Calculated properties

According to r2SCAN+rVV10, Bi₂Cu₃La₃Sb₂ [I2₁3] has a G of 50 GPa and an elastic modulus of 122 GPa.
At the r²SCAN level, GaCaB₃O₇ [Cmme] shows a G of 117 GPa and an elastic modulus of 291 GPa.
At the r²SCAN level, CoAcC₂ [P4₁] shows a G of 70 GPa and an elastic modulus of 179 GPa.
At the r²SCAN level, CsSiBS₄ [I4̄] shows a G of 8 GPa and an elastic modulus of 20 GPa.
At the r²SCAN level, VGdO₄ [I4₁/amd] shows a G of 49 GPa and an elastic modulus of 130 GPa.
At the r²SCAN level, InMg [Fd3̄m] shows a G of 17 GPa and an elastic modulus of 45 GPa.
At the r²SCAN level, K4TeO5 [P-1] shows a G of 25 GPa and an elastic modulus of 63 GPa.
At the r²SCAN level, Re₃WC₂ [P6̄m2] shows a G of 273 GPa and an elastic modulus of 671 GPa.
According to r2SCAN+rVV10, MnRbP [P4/nmm] has a G of 21 GPa and an elastic modulus of 51 GPa.
According to r²SCAN, CuBTe₂ [I4̄2d] has a G of 47 GPa and an elastic modulus of 116 GPa.
According to r²SCAN, Sn₂PdO₆ [P4₂/mnm] has a G of 93.6 GPa and an elastic modulus of 245 GPa.
According to r²SCAN, Ho5YN4 [P-3m1] has a G of 54 GPa and an elastic modulus of 138 GPa.
According to r²SCAN, Co3Ga3O8 [P4332] has a G of 82 GPa and an elastic modulus of 218 GPa.
At the r²SCAN level, Al₂ZnCa₃Si₃ [P6̄2m] shows a G of 47 GPa and an elastic modulus of 112 GPa.
According to r2SCAN+rVV10, TaO₂ [C2/m] has a G of 65 GPa and an elastic modulus of 175 GPa.
At the r2SCAN+D4 level, GeSe [P3m1] shows a G of 15 GPa and an elastic modulus of 36 GPa.
According to r²SCAN, SnGeSe2 [R3m] has a G of 18 GPa and an elastic modulus of 46 GPa.
At the r2SCAN+rVV10 level, Ge4SbTe4 [P3m1] shows a G of 27 GPa and an elastic modulus of 66 GPa.
At the r²SCAN level, L12 AlCu₃ shows a G of 49 GPa and an elastic modulus of 132 GPa. Measurements on AlCu3 (bcc, Im-3m) find a Young's modulus of 81.4 GPa (polycrystal, 873 K).
According to r²SCAN, hexagonal Li2O2 [P63/mmc] has a G of 57 GPa and an elastic modulus of 139 GPa.
At the r2SCAN+rVV10 level, AgTa₂B₃ [Pmmn] shows a G of 143 GPa and an elastic modulus of 354 GPa.
At the r²SCAN level, Sc₄MgLi₂Ge₂Si₆O₂₄ [P1̄] shows a G of 56 GPa and an elastic modulus of 135 GPa.
According to r²SCAN, IrNiTa [Pnma] has a G of 100 GPa and an elastic modulus of 268 GPa.
At the r²SCAN level, Sc₂Sb₃Te [P4mm] shows a G of 18 GPa and an elastic modulus of 50 GPa.
At the r2SCAN+rVV10 level, Mo₂V₂O₁₁ [Imm2] shows a G of 45 GPa and an elastic modulus of 110 GPa.
At the r²SCAN level, CaNi2O4 [P21/m] shows a G of 67 GPa and an elastic modulus of 174 GPa.
At the r²SCAN level, NaCaLaZn3O6 [P212121] shows a G of 46 GPa and an elastic modulus of 114 GPa.
At the r2SCAN+rVV10 level, P₄Se₃ [Pnma] shows a G of 4 GPa and an elastic modulus of 11 GPa.
At the r2SCAN+rVV10 level, Pt2S5 [Pmmm] shows a G of 19 GPa and an elastic modulus of 52 GPa.
At the r²SCAN level, Mg3InAsSe3 [R3m] shows a G of 20 GPa and an elastic modulus of 53 GPa.
At the r²SCAN level, InMg₂ [P6̄2m] shows a G of 18 GPa and an elastic modulus of 48 GPa.
At the r2SCAN+rVV10 level, CaO₂ [C2/c] shows a G of 48 GPa and an elastic modulus of 124 GPa.